First-principles data

With PBEsol, we obtain for EuIn2Si2 (space group P4mm) (-2.4% uniaxial strain along [001]) a mean transverse strain of 0.587 %.

Calculations on ordered GaSe<sub>0.25</sub>S<sub>0.75</sub> (space group P3m1) (uniaxial strain ε = -2.4% along [1-100]) with PBE+D3(BJ) yield a mean transverse strain of 0.552 %.

Calculations on CaCd<sub>2</sub>P<sub>2</sub> (space group P-3m1) (uniaxial strain ε = -0.8% along [11-20]) with PBEsol yield a mean transverse strain of 0.215 %.

With PBEsol, we obtain for NaYBi<sub>6</sub> (space group P4/mmm) (uniaxial strain ε = +0.75% along [001]) a mean transverse strain of -0.335 %.

With PBEsol, we obtain for Cu<sub>2</sub>ZnHfSe<sub>4</sub> (space group I-4) (uniaxial strain ε = -2% along [001]) a mean transverse strain of 0.857 %.

With PBE, we obtain for ZrMoC<sub>2</sub> (space group R-3m) (uniaxial strain ε = -3.6% along [0001]) a mean transverse strain of 0.942 %.

With r2SCAN, we obtain for BaMnSb2 (space group I4/mmm) (-1.5% uniaxial strain along [110]) a mean transverse strain of 0.416 %.

Calculations on γ-SnF<sub>2</sub> (uniaxial strain ε = +3% along [001]) with PBEsol yield a mean transverse strain of -0.676 %.